At the DFT (PBEsol) level, Cu1 Rh2 Se4 in Fd-3m (+0.8% biaxial strain parallel to (001)) shows a density of states within about 0.4 eV of the Fermi energy of 0.444 states/eV per atom, an energy relative to the unstrained structure of 1.022 meV per atom and a ⟨σ$_{∥}$⟩ (tension positive) of 1.090 GPa.
According to DFT-LDA, trigonal tellurium has a lowest ω$_{opt}$(Γ) (< 0 if imaginary) of 79.24 cm-1.
At the PBE+D3(BJ) level, ordered NbS$_{1.5}$Se$_{0.5}$ in R3m shows a density of states within about 0.2 eV of the Fermi energy of 0.877 states/eV per atom.
At the DFT (PBEsol) level, γ-HMnO$_{2}$ (external pressure of 8 GPa) (remark: doubtful: the gap is so narrow that the bands may be inverted) shows a m$_{e}$* of 1.56 m0.
According to SevenNet-l3i5 (machine-learned potential), ordered Sc$_{0.8}$Al$_{0.2}$N in R-3m has a V/N of 10.9 Å^3/atom.
At the r2SCAN meta-GGA level, Ti3NiSi4 in Pm shows a density of states within about 0.2 eV of the Fermi energy of 0.439 states/eV per atom.
According to DFT (PBE), CoAgAlAs in Pm (-0.75% biaxial strain in the (001) plane) has a cell parameter a of 6.578 Å, a cell parameter along the b axis of 2.968 Å, a unit cell dimension c of 6.689 Å, a density ρ of 7.185 g/cm^3, a ⟨d$_{NN}$⟩ of 2.446 Å and a min. Ag–1NN distance of 2.643 Å.
According to DFT (PBE), ordered Ti$_{0.5}$Zr$_{0.5}$C in P4/mmm (same cell size and shape as TiTaC$_{2}$) has a ⟨d$_{NN}$⟩ of 2.200 Å and a mean distance between the zirconium site and the 6 closest atoms of 2.205 Å.